| compound | space group | case | theory | remark | result |
|---|---|---|---|---|---|
| β-brass (CuZn) | - | single-crystalline, specularity parameter p = 0, average over crystal orientations | r2SCAN + a Boltzmann size-effect model | not checked against measurements; its bulk resistivity comes from a calculation that missed its lab check | electrical resistivity at T = 295 K for a square cross-section interconnect line with 5 nm width 17.8 μΩ·cm; electrical resistivity at T = 295 K for a square cross-section interconnect line with 10 nm width 10.8 μΩ·cm; electrical resistivity at T = 295 K for a square cross-section interconnect line with 20 nm width 7.27 μΩ·cm; electrical resistivity at T = 295 K for a square cross-section interconnect line with 50 nm width 5.14 μΩ·cm |
| AlP | F-43m | Sb on P's site at the intrinsic stacking fault on (111), charge 0 | r2SCAN (VASP) | - | net atomic charge of Sb from Bader analysis, site nearest the fault plane -1.8 e; minimum Sb–Al separation for the site nearest the fault plane 2.579 Å; distance of the Sb atom from its nominal position when occupying the site nearest the fault plane 0.01 Å; net atomic charge of Sb from Bader analysis, far from the fault -1.8 e; minimum Sb–Al distance far from the fault plane 2.574 Å; distance of the Sb atom from its ideal site in the bulk-like region far from the fault 0.00 Å |
| gaseous CBr2 | - | name: dibromomethylene | r2SCAN-D4//ωB97X-D3(BJ) | - | adiabatic ionization energy 8.58 eV |
| NH2/NH-terminated amorphous Si3N4 (4.3 NH2/nm², 4.3 NH/nm²) | - | reaction Mo(CO)6 → MoC6O6(NH2)* (in which the surface's Si-N bond parts, with what it took from the surface in brackets) at a full inhibitor layer of CF3COOH (bound by CF3COOH + NH2* → C2O2F3* + NH3; 3.4 per nm²), less one molecule per cell,, A = 1.16 nm² per cell | r2SCAN+rVV10 | one patch of a glass that a learned potential made; the slab has a lower form | Bader partial charge on the reacting Si atom in the transition-state structure 3.17 e; Bader partial charge on the reacting N atom in the transition-state structure -1.66 e; Bader partial charge on the reacting C atom in the transition-state structure 0.92 e; Bader partial charge on the reacting O atom in the transition-state structure -1.30 e |
| gaseous Se(NMe2)(OH) | - | name: (dimethylamido)(hydroxo)selenium | r2SCAN-D4//ωB97X-D3(BJ) | not checked against measurements | ionization energy without geometry relaxation 8.45 eV; adiabatic ionization energy 7.52 eV; adiabatic EA 0.49 eV; vertical detachment energy (VDE) of the anion 1.82 eV |
| B3 Ru7 | P63mc | cell and coordinates from the r²SCAN meta-GGA | DFT-HSE06 | - | average carrier speed at the Fermi level 2.71 ×10⁵ m/s |
| Σ5 (310)[001] symmetric tilt grain boundary in diamond-cubic C | - | - | DFT-r2SCAN | from thin grains and few k-points, so it can be tenths of an eV off | highest occupied state energy referenced to the bulk valence-band maximum -0.38 eV; lowest unoccupied level minus the bulk CBM -0.42 eV |
| m-hafnium(IV) oxide | - | Ti–H defect pair (Ti_Hf–H_i), charge 0, spin 1/2, about C1 symmetry, nucleus: Hf with 7 O at 2.04 to 2.24 Å, 3.51 Å from the atom with the most spin | DFT-HSE06 | hardly checked against measurements for such a metal; the isotropic part lacks core polarization | ¹⁷⁷Hf A-tensor eigenvalue of smallest magnitude 5.11 MHz; ¹⁷⁷Hf principal hyperfine coupling constant (middle by magnitude) 5.50 MHz; ¹⁷⁷Hf principal hyperfine coupling constant (largest in magnitude) 5.94 MHz |
| breakup of a free Co(SiH3) molecule into atomic cobalt and SiH3⁻ on electron capture | - | - | r2SCAN-D4//ωB97X-D3(BJ) | not checked against measurements | thermochemical reaction threshold ΔE(0 K) 1.13 eV |
| InGaZnO4 (amorphous, low density, 4.75 g/cm³) | - | O atom (bonded to 1 In, 1 Ga and 2 Zn; 2.64 Å from the defect) at an O vacancy holding two H (charge 0; as two H on metals; the missing O was bonded to 2 In, 1 Ga and 1 Zn; nearest metals In at 2.0 Å, Ga at 2.3 Å, In at 2.5 Å, Zn at 2.5 Å and Zn at 3.4 Å) | DFT-r2SCAN | such values missed their lab check; a learned potential made the glass | ¹⁷O QCC (C_Q) -2.64 MHz; η (EFG) 0.83 |
| hydroxylated (001) surface of anatase TiO2 with 4.7 terminal OH groups per nm² | - | Ti atom (in C9H21O6Ti; bonded to 3 O, and to 2 O of the surface) of the adsorbed product of the step O-Ti(OiPr)3* + O3 → O-Ti(OiPr)2(OCMe2-OOOH)* (earlier: Ti(OiPr)4 binds at O-H and loses OiPr as iPrOH), surface coverage 0.78 nm⁻² | r2SCAN ΔSCF on r2SCAN+rVV10 geometries | its lab check passed, but had no case like this; the real surface's full reconstruction is left out; its calibration, in a metal, may not carry over; the product may have lower forms; less sure for a transition metal in a compound | BE(Ti 2p3/2) relative to E_vac of the surface prior to adsorption (single-line experimental calibration) 462.64 eV |
| single gas-phase pair of neutral Be and B atoms | - | lowest-energy spin-unrestricted solution found | scalar-relativistic r2SCAN | - | ⟨S²⟩ at 0.6 Å 0.76; ⟨S²⟩ at 0.7 Å 0.77; ⟨S²⟩ at 0.8 Å 0.78; ⟨S²⟩ at 0.9 Å 0.78; ⟨S²⟩ at 1 Å 0.77; ⟨S²⟩ at 1.1 Å 3.76 |
| aqueous-phase Zn–O bond scission by HF in the Zn(OH)(H2O)2–OSn(OH)3 cluster model of In-, Ga-, Zn- or Sn-based oxides (IGZO, ITO, etc.) | - | plus 3 explicit H2O, etchant conc. 1 M, route beginning with attachment of the incoming group to the metal | LC-ωPBE-D3(BJ)/SMD//B3LYP-D4 | this method missed its lab check; the metal has fewer neighbors than in many solids, so may react far more easily than its film; the metal may hold too few waters; ωB97M-V's barriers on metals are below measured ones; forms with a further bridge, which can be much lower, were left out | ΔG‡ at 25 °C (maximum rise in G from the reactants or any prior minimum) 44.4 kJ mol⁻¹; log10 of the Eyring rate constant per bond (s⁻¹) at 25 °C and 1 M etchant 5.0 |
| (CH3)3CN-precovered Mo(110) (2.9 (CH3)3CN per nm²) with adsorbed BH3 | - | in-plane cell area 1.75 nm² | rev-vdW-DF2 | this method missed its lab check on clean surfaces | adsorption energy, with more negative values meaning stronger binding -2.89 eV |
| the reaction Al(CH3)2ClF* + IrF5* → Ir(CH3)F5* + Al(CH3)ClF* on Al/Ir-terminated IrAl(110) | - | - | RPBE//rev-vdW-DF2 | this method puts whole depositions too far uphill | reaction energy with each species adsorbed separately -0.02 eV |
| amorphous SiO2 surface at a coverage of 4.1 OH per nm² | - | C atom (in C7H6O; bonded to 3 C) of reacted benzaldehyde (inserted into a surface Si-O bond), surface coverage 0.69 nm⁻² | r2SCAN on r2SCAN+rVV10 geometries | one small patch, and a learned potential made the glass; the surface is metastable, as it has a lower form; other products may be lower | net Bader charge of the carbon atom in the ground state -0.07 e; Bader charge of C with the core hole (hole charge included) -1.22 e; number of electrons gained by the adsorbate on core-hole formation from Bader analysis, which overestimates the charge transfer 0.14 |